a-InGaZnO4 model prepared by cooling at 3 K/ps, O atom (of a hydroxyl; neighbours Ga at 1.96 Å (which has 5 O), In at 2.40 Å (6 O), In at 2.53 Å (4 O), In at 2.57 Å (6 O); H at 1.026 Å; 1.03 Å from the defect) at interstitial H (charge -1; as a hydroxyl; nearest metals In at 2.3 Å, Ga at 2.5 Å, In at 2.5 Å, Ga at 2.8 Å and Zn at 3.0 Å) by r²SCAN (remark: such values missed their lab check; a learned potential made the glass; metals trap two of the electrons, and in HSE06 such forms are almost never as stable as charge +1) → quadrupole coupling C_Q of ¹⁷O -3.69 MHz, field-gradient asymmetry η 0.51